amorphous In-Ga-Zn-O (In:Ga:Zn = 1:4:1), Ga atom (neighbours O at 1.81, 1.82, 1.86 and 1.89 Å; nearest metal Zn at 2.92 Å; 2.44 Å from the defect) at interstitial H (charge +1; as a hydroxyl; nearest metals Ga at 2.4 Å, In at 2.7 Å, Ga at 3.0 Å, Zn at 3.1 Å and Ga at 3.4 Å); HSE06 on r²SCAN geometries (remark: such values missed their lab check; a learned potential made the glass); C_Q(⁷¹Ga) 15.4 MHz; asymmetry η$_Q$ of the quadrupole coupling tensor 0.83
amorphous In-Ga-Zn-O (In:Ga:Zn = 3:2:1), Ga atom (bonded to 4 O; 3.90 Å from the defect) at interstitial H (charge -1; as H on metal; nearest metals In at 1.8 Å, In at 2.2 Å, Zn at 2.8 Å, In at 3.2 Å and Ga at 3.4 Å); HSE06 on r²SCAN geometries (remark: such values missed their lab check; a learned potential made the glass; usually not the lowest form at this charge); C_Q(⁷¹Ga) 7.6 MHz
amorphous In-Ga-Zn-O (In:Ga:Zn = 1:1:2), Ga atom (bonded to 4 O; 3.17 Å from the defect) at an O vacancy (charge +2; the missing O was bonded to 1 In and 2 Ga; nearest metals Ga at 1.8 Å, In at 2.4 Å, Ga at 2.7 Å, Ga at 3.2 Å and In at 3.6 Å); LAK on r²SCAN geometries (remark: such values missed their lab check; a learned potential made the glass); C_Q(⁷¹Ga) 19.6 MHz
amorphous In-Ga oxide (In:Ga = 1:5), Ga atom (bonded to 4 O; 2.62 Å from the defect) at interstitial H (charge +1; as a hydroxyl; nearest metals Ga at 2.4 Å, Ga at 2.5 Å, Ga at 2.6 Å, Ga at 2.8 Å and Ga at 3.1 Å); DFT-r2SCAN (remark: such values missed their lab check; a learned potential made the glass; includes a lasting rearrangement of the glass); C_Q(⁷¹Ga) -8.8 MHz; asymmetry η$_Q$ of the quadrupole coupling tensor 0.71
amorphous Ga-Zn oxide (Ga:Zn = 2:1), Ga atom (bonded to 4 O; 3.62 Å from the defect) at an O vacancy holding two H (charge +2; as one H on metal and a hydroxyl; the missing O was bonded to 2 Ga and 2 Zn; nearest metals Ga at 1.7 Å, Ga at 2.3 Å, Zn at 2.4 Å, Zn at 2.5 Å and Ga at 3.5 Å); HSE06 on r²SCAN geometries (remark: such values missed their lab check; a learned potential made the glass); C_Q(⁷¹Ga) -14.8 MHz
amorphous InGaZnO$_4$, Ga atom (bonded to 4 O; 3.02 Å from the defect) at interstitial H (charge -1; as a hydroxyl; nearest metals Ga at 2.6 Å, Ga at 2.7 Å, In at 2.9 Å, Ga at 3.0 Å and Ga at 3.4 Å); HSE06 on r²SCAN geometries (remark: such values missed their lab check; a learned potential made the glass; metals trap two of the electrons, and in HSE06 such forms are almost never as stable as charge +1; includes a lasting rearrangement of the glass); C_Q(⁷¹Ga) -29.4 MHz
amorphous Ga-Zn oxide (Ga:Zn = 5:1), Ga atom (with a share of the trapped electrons; neighbours O at 1.87, 1.89 and 1.95 Å; nearest metal Ga at 2.43 Å; 1.6 Å from the defect) at an O vacancy holding one H (charge -1; as H on metal; the missing O was bonded to 3 Ga and 1 Zn; nearest metals Ga at 1.6 Å, Ga at 1.7 Å, Ga at 2.3 Å, Zn at 2.6 Å and Ga at 3.4 Å); HSE06 on r²SCAN geometries (remark: such values missed their lab check; a learned potential made the glass; metals trap two of the electrons); C_Q(⁷¹Ga) 28.1 MHz; asymmetry η$_Q$ of the quadrupole coupling tensor 0.48
non-crystalline Ga-Zn oxide of metal composition Ga:Zn = 1:5, Ga atom (bonded to 5 O at 1.89 to 2.11 Å), melt-quench model no. 6, without defects; HSE06 on r²SCAN geometries (remark: such values missed their lab check; a learned potential made the glass; the sign means little, as η is near 1); C_Q(⁷¹Ga) -24.2 MHz